At the HSE06 hybrid DFT level, NaErO2 [R-3m] (remark: 4f levels left out) shows a theoretical Eg of 5.89 eV.

According to HSE06 hybrid DFT, PbNb2O6 (lead niobate) [P-3, #147] has a theoretical Eg of 3.75 eV.